Calculated properties

SrSiP2 (I-42d) by r²SCAN+rVV10 → formation energy -0.84 eV/atom
Pm4Lu2O9 (Cm, no. 8) by r2SCAN → formation energy -3.71 eV/atom
Li2BaCdAs2 (P2/m, no. 10) by r2SCAN → formation energy -0.93 eV/atom
TiRe2Os (Cmcm, no. 63) by r2SCAN → formation energy -0.09 eV/atom
C3H3S2Br (Cmcm, no. 63) by r²SCAN+D4 → formation energy 0.00 eV/atom
Fe9Ge3O16 (Pm, no. 6) by r²SCAN+U → formation energy -1.69 eV/atom
MgCO3 (R32, no. 155) by HSE06 → formation energy -2.04 eV/atom [expt.: MgCO3 (magnesite, R-3c): formation enthalpy -1095.8 kJ/mol (298.15 K)]
Rb2LiDyCl6 (I4/m, no. 87) by r²SCAN+rVV10 → formation energy -2.48 eV/atom
CdFeO3 (R3, no. 146) by r2SCAN → formation energy -1.35 eV/atom
Zr2MoO4(PO4)2 (C2/c, no. 15) by r²SCAN+U → formation energy -2.90 eV/atom
Ag5Pb2O6 (C2/m, no. 12) by r2SCAN → formation energy -0.48 eV/atom
Li2SrGeS4 (I-42m) by r2SCAN → formation energy -1.44 eV/atom